At the DFT (r2SCAN) level, tetragonal TiAl (P4/mmm) (L10 structure, under a constant hydrostatic tension of 2 GPa, in tension along [001], other stresses relaxed, stress and strain counted from the hydrostatic state) (remark: past the first instability in r2SCAN) shows a true stress at 35% elongation of 28.7 GPa, a true stress at 37.5% elongation of 28.7 GPa, a true stress at 40% elongation of 28.4 GPa and a true stress at 42.5% elongation of 27.9 GPa.
At the DFT-PBEsol level, Pd2Si (P-62m) (Fe2P-type structure, in tension along [10-10], other stresses relaxed) (remark: past the first instability in r2SCAN) shows a true stress at 50% elongation of 18.5 GPa, a true stress at 52.5% elongation of 18.7 GPa, a true stress at 53.8% elongation of 18.7 GPa and a true stress at 55% elongation of 14.4 GPa.